First-principles data

Calculations on an O atom (bonded to 2 In and 1 Zn; 2.70 Å from the defect) at an O vacancy holding one H (charge +1; as H on metal; the missing O was bonded to 1 In, 1 Ga and 2 Zn; nearest metals Zn at 1.8 Å, In at 2.2 Å, Zn at 2.3 Å, Zn at 3.0 Å and Ga at 3.1 Å) in amorphous InGaZnO4 quenched at 3 K/ps with LAK on r2SCAN geometries (remark: such values missed their lab check; a learned potential made the glass) yield a quadrupole coupling C_Q of ¹⁷O of 5.02 MHz.